DFT results

Crystal	Case	Functional	Remark	Result
a Si dangling bond (backed by three O) with added Cl near the interface of SiO2 on Si0.75Ge0.25(110) strained to Si	4.3 Å into the amorphous SiO2 from interface 2	HISS	one site in one model; the site was built around H, so may be tight; a lower structure may be missing; not checked against measurements	chlorine binding energy (positive when bound, relative to the free atom) for a charge-conserving reaction at q = 0 4.77 eV; binding energy relative to an isolated Cl atom (positive if bound) with the Fermi level at the valence band maximum of Si0.75Ge0.25 3.98 eV; Eb vs. free Cl atom (EF = Ev + Eg/2 in Si0.75Ge0.25, > 0 if bound) 4.56 eV; BE w.r.t. free Cl atom (positive = bound, EF at Si0.75Ge0.25 CB edge) 4.77 eV
an O vacancy with added Cl near the interface of amorphous Al2O3 on amorphous InGa3Zn2O8	0.3 Å into the amorphous InGa3Zn2O8 from interface 1	DFT-HSE06	one site in one model; not checked against measurements	chlorine binding energy (positive when bound, relative to the free atom) for a charge-conserving reaction at q = +1 3.24 eV
Si dangling bond (backed by three N) with added Cl near the interface of SiO2 on Si3N4	6.8 Å into the amorphous Si3N4 from interface 1	DFT-HSE06	one site in one model; a nearby site is lower; a lower state of another sort isn't counted; the site was built around H, so may be tight; a lower structure may be missing; not checked against measurements	chlorine binding energy (positive when bound, relative to the free atom) for a charge-conserving reaction at q = 0 3.59 eV
defect complex of an oxygen vacancy and an added chlorine atom near the a-SiO2/a-InGaZnO4 heterointerface	0.3 Å into the amorphous SiO2 from interface 1	HISS	one site in one model; a nearby site is lower; a lower state of another sort isn't counted; not checked against measurements	Eb(Cl) at EF = EV of a-InGaZnO4 (vs. free Cl atom, Eb > 0 means bound) -0.09 eV; energy required to remove the Cl atom to a free atom, with the Fermi level at midgap of amorphous InGaZnO4 1.69 eV
defect complex of an oxygen vacancy and an added chlorine atom near the a-Al2O3/a-InGaZnO4 heterointerface	5.1 Å into the amorphous Al2O3 from interface 1	HISS	one site in one model; a nearby site is lower; a lower state of another sort isn't counted; a lower structure may be missing; not checked against measurements	Eb(Cl) at EF = EV of a-InGaZnO4 (vs. free Cl atom, Eb > 0 means bound) -0.09 eV; energy required to remove the Cl atom to a free atom, with the Fermi level at midgap of amorphous InGaZnO4 1.68 eV; dissociation energy for release of a free Cl atom, EF = E_CBM of a-InGaZnO4 3.46 eV
Si dangling bond (backed by three O) with added Cl near the interface of SiO2 on Si(001)	3.1 Å into the amorphous SiO2 from interface 1	HISS	one site in one model; the site was built around H, so may be tight; a lower structure may be missing; not checked against measurements	chlorine binding energy (positive when bound, relative to the free atom) for a charge-conserving reaction at q = 0 5.03 eV; energy required to remove Cl as a free atom with EF at the top of the Si valence band 4.61 eV; Cl binding energy with respect to the isolated atom, Fermi energy at the centre of the Si band gap (positive if binding is favourable) 5.03 eV; Eb vs. free Cl atom (EF = EC of Si, positive if bound) 5.03 eV
defect complex of an oxygen vacancy and an added chlorine atom near the a-HfO2/a-In3GaZn2O8 heterointerface	0.5 Å into the amorphous In3GaZn2O8 from interface 1	HISS	one site in one model; a lower structure may be missing; not checked against measurements	Eb(Cl) at EF = EV of a-In3GaZn2O8 (vs. free Cl atom, Eb > 0 means bound) 0.93 eV; energy required to remove the Cl atom to a free atom, with the Fermi level at midgap of amorphous In3GaZn2O8 2.53 eV
an O vacancy with added Cl near the interface of orthorhombic Hf0.5Zr0.5O2(100) on amorphous SiO2	0.3 Å into the orthorhombic Hf0.5Zr0.5O2 from interface 1	DFT-r2SCAN	one site in one model; includes a wider rearrangement of the stack; not checked against measurements	binding energy (positive if bound) relative to a free Cl atom (Fermi level at the CBM of orthorhombic Hf0.5Zr0.5O2) 2.88 eV
Si dangling bond (backed by two Ge and one Si) with added Cl near the interface of HfO2/SiO2 on Si0.75Ge0.25(001) strained to Si	0.6 Å into the Si0.75Ge0.25 from interface 4, the lower (001) face of Si0.75Ge0.25 against SiO2	HISS	one site in one model; the site was built around H, so may be tight; a lower structure may be missing; not checked against measurements	chlorine binding energy (positive when bound, relative to the free atom) for a charge-conserving reaction at q = 0 3.09 eV; binding energy relative to an isolated Cl atom (positive if bound) with the Fermi level at the valence band maximum of Si0.75Ge0.25 3.09 eV; Eb vs. free Cl atom (EF = Ev + Eg/2 in Si0.75Ge0.25, > 0 if bound) 3.09 eV; BE w.r.t. free Cl atom (positive = bound, EF at Si0.75Ge0.25 CB edge) 2.72 eV
defect complex of an oxygen vacancy and an added chlorine atom near the a-HfO2/a-In2O3 heterointerface	2.4 Å into the amorphous In2O3 from interface 1	HISS	one site in one model; a lower structure may be missing; includes a wider rearrangement of the stack; not checked against measurements	chlorine binding energy (positive when bound, relative to the free atom) for a charge-conserving reaction at q = +2 -0.14 eV; Eb(Cl) at EF = EV of a-In2O3 (vs. free Cl atom, Eb > 0 means bound) 1.88 eV; energy required to remove the Cl atom to a free atom, with the Fermi level at midgap of amorphous In2O3 0.40 eV
defect complex of an oxygen vacancy and an added chlorine atom near the a-HfO2/a-InGa3Zn2O8 heterointerface	0.2 Å into the amorphous HfO2 from interface 1	DFT-HSE06	one site in one model; includes a wider rearrangement of the stack; a lower structure may be missing; not checked against measurements	Eb(Cl) at EF = EV of a-InGa3Zn2O8 (vs. free Cl atom, Eb > 0 means bound) -0.72 eV; energy required to remove the Cl atom to a free atom, with the Fermi level at midgap of amorphous InGa3Zn2O8 0.71 eV; dissociation energy for release of a free Cl atom, EF = E_CBM of a-InGa3Zn2O8 2.14 eV
Ga dangling bond (backed by two As and one O) with added Cl near the interface of Al2O3 on Ga-terminated GaAs(001)	0.5 Å into the GaAs from interface 2, the lower cation-terminated (001) face of GaAs against Al2O3	DFT-HSE06	one site in one model; the site was built around H, so may be tight; a lower structure may be missing; not checked against measurements	chlorine binding energy (positive when bound, relative to the free atom) for a charge-conserving reaction at q = 0 3.63 eV; binding energy relative to an isolated Cl atom (positive if bound) with the Fermi level at the valence band maximum of GaAs 2.77 eV; Eb vs. free Cl atom (EF = Ev + Eg/2 in GaAs, > 0 if bound) 3.39 eV; BE w.r.t. free Cl atom (positive = bound, EF at GaAs CB edge) 3.44 eV
a Si dangling bond (backed by three C) with added Cl near the interface of SiO2 on the polar faces of 4H-SiC	0.8 Å into the 4H-SiC from interface 1, the Si face, (0001), of 4H-SiC against SiO2	HISS	one site in one model; the site was built around H, so may be tight; a lower structure may be missing; not checked against measurements	chlorine binding energy (positive when bound, relative to the free atom) for a charge-conserving reaction at q = 0 2.93 eV; binding energy relative to an isolated Cl atom (positive if bound) with the Fermi level at the 4H-SiC valence band maximum 0.93 eV; energy cost of removing the bound Cl as a free atom with EF at mid-gap of 4H-SiC 2.77 eV; binding energy relative to an isolated Cl atom with the Fermi level at the conduction band minimum of 4H-SiC (positive = bound) 2.79 eV
defect complex of an oxygen vacancy and an added chlorine atom near the a-HfO2/a-InGaZn4O7 heterointerface	0.2 Å into the amorphous HfO2 from interface 1	DFT-HSE06	one site in one model; the defect moves or rebonds away from this site; a lower structure may be missing; not checked against measurements	Eb(Cl) at EF = EV of a-InGaZn4O7 (vs. free Cl atom, Eb > 0 means bound) -1.15 eV; energy required to remove the Cl atom to a free atom, with the Fermi level at midgap of amorphous InGaZn4O7 0.09 eV; dissociation energy for release of a free Cl atom, EF = E_CBM of a-InGaZn4O7 1.33 eV
a Si dangling bond (backed by three Si) with added Cl near the interface of HfO2 on Si(001)	0.6 Å into the Si from interface 1, the upper (001) face of Si against HfO2	DFT-r2SCAN	one site in one model; the site was built around H, so may be tight; a lower structure may be missing; not checked against measurements	chlorine binding energy (positive when bound, relative to the free atom) for a charge-conserving reaction at q = 0 3.18 eV; energy required to remove Cl as a free atom with EF at the top of the Si valence band 3.18 eV; Cl binding energy with respect to the isolated atom, Fermi energy at the centre of the Si band gap (positive if binding is favourable) 3.18 eV; Eb vs. free Cl atom (EF = EC of Si, positive if bound) 3.04 eV